First-principles data

MoWTe4 in Pmn21
functional: PET-MAD-S 1.6 (machine-learned potential)
remark: doubtful: it includes the strain energy of another functional's geometry
formation energy referenced to the P21/m phases of MoTe2 and WTe2: 4.072 meV atom⁻¹